crystal & symmetry & system & theory & remark & result \\
\hline
ZrNbN & P4/nmm & - & r²SCAN & - & formation enthalpy -1.27 eV/atom \\
Li2RaSiS4 & I-42m, No. 121 & - & r²SCAN & - & cell length a 6.649 Å; c-axis lattice parameter 8.285 Å \\
AuSb & R-3m, No. 166 & - & SevenNet-0 (machine-learned potential) & - & formation enthalpy -0.10 eV/atom \\
LaCuNiGe2 & Cmme, No. 67 & Ge-site Si (Si(Ge)) (5-fold site), 1 out of 12 & r²SCAN & - & ΔE_sub -0.01 eV \\
Mg3MoN4 & Pmn21 & Ag substituting for Mg (site 1 of 2), 1 in 12 & optB88-vdW & doubtful: it includes the strain energy of another functional's geometry & ΔE_sub 4.75 eV \\
AgIn8 & I4/mmm, No. 139 & - & r²SCAN & - & mean density of states in a window of roughly ±0.2 eV centred on EF 0.420 states/eV per atom \\
MgAg3Ga3 & R-3, No. 148 & neutral antisite Ag on the Mg sublattice (Ag(Mg)), 28-atom cell, chemical potentials of the pure elements & r²SCAN & - & E_f 0.60 eV \\
PtNi5GeSi5 & Pm, No. 6 & neutral Ni vacancy (V(Ni)) (site 4 of 5), 24 atoms per supercell & HSE06 & - & mean density of states in a window of roughly ±0.4 eV centred on EF 0.228 states/eV per atom \\
MnGa & R-3m, No. 166 & Ga-site Si (Si(Ga)) (site 1 of 3), 1 out of 13 & PBEsol & - & mean density of states in a window of roughly ±0.4 eV centred on EF 0.919 states/eV per atom; spin polarisation in the vicinity of the Fermi level 10.74 %; highest spin magnetic moment among all atomic sites 1.098 μ_B \\
CoNiAg14 & Cmmm & - & PBEsol+DMFT & - & largest screened d-shell local moment in the paramagnetic phase 1.838 μ_B; largest instantaneous d-shell moment m_inst 1.934 μ_B \\
(010) Fe2P2O7 surface & P2_1/c, No. 14 & slab thickness = 4.9 Å & HSE06 & - & surface energy per unit area 0.63 J/m^2 \\
Pt2Ni3CuAl6 & Cm, No. 8 & Pt-site Ag (Ag(Pt)) (next to 8 Al, 1 Cu, 4 Ni and 1 Pt), 1 out of 6 & HSE06 & doubtful: it includes the strain energy of another functional's geometry & ΔE_sub 2.55 eV \\
ScGaSi2O7 & C2, No. 5 & - & DSH & - & theoretical band gap 7.81 eV \\
InGa2P2Sb & Cm & neutral P-on-In antisite, 36-atom cell & HSE06 & - & theoretical widest DOS gap near the Fermi level EF 0.474 eV; theoretical energy gap between occupied and unoccupied states 0.474 eV \\
(100) Sc3FeC4 surface & Immm, No. 71 & slab thickness = 5.0 Å & r²SCAN & - & net magnetization 0.39 Bohr magnetons per atom \\
(11-20) Co2Pt2Ni3 surface & R-3m, No. 166 & slab thickness = 3.9 Å & r²SCAN+rVV10 & doubtful & spin polarisation in the vicinity of the Fermi level -53.02 % \\
(110) VRhSb surface & F-43m, No. 216 & slab thickness = 8.5 Å & LDA & - & net magnetization 0.32 Bohr magnetons per atom \\
Ag2Au2Sn & Cm, No. 8 & - & HISS & - & mean density of states in a window of roughly ±0.4 eV centred on EF 0.218 states/eV per atom; mixing enthalpy with respect to I4/m Ag4Sn and I4/m Au4Sn -39.38 meV/atom \\
Y2O2BrI & P4mm, No. 99 & two-dimensional crystal, 1 monolayer & r²SCAN+D3(BJ)-ATM & - & formation enthalpy -3.23 eV/atom \\
Mg6PtIn2 & P31m, No. 157 & In-site Ag (Ag(In)), 1 out of 12 & mBEEF & - & mean density of states in a window of roughly ±0.4 eV centred on EF 0.345 states/eV per atom \\
Co3PdNi2 & P3m1 & (11-20) surface, 7.6 Å film & r²SCAN+rVV10 & - & work function φ 4.38 eV \\
Nb3Sb2Te5 & I-43m, No. 217 & Nb-site Ta (Ta(Nb)), 1 out of 12 & PBEsol & - & theoretical widest DOS gap near the Fermi level EF 0.812 eV; theoretical energy gap between occupied and unoccupied states 0.812 eV \\
(010) V2Pt3Pd surface & Cmmm, No. 65 & slab thickness = 11.4 Å & PBEsol+DMFT & - & largest screened d-shell local moment in the paramagnetic phase 2.176 μ_B; largest instantaneous d-shell moment m_inst 2.691 μ_B \\
(010) Sc6Se5 surface & C2/m, No. 12 & slab thickness = 11.3 Å & r²SCAN & - & mean density of states in a window of roughly ±0.2 eV centred on EF 0.695 states/eV per atom \\